Computed values

Within LDA, Pb₅S₂Se₂Te (space group R3m, No. 160) (remark: doubtful) is found to have an average electron effective mass of 0.13 m0.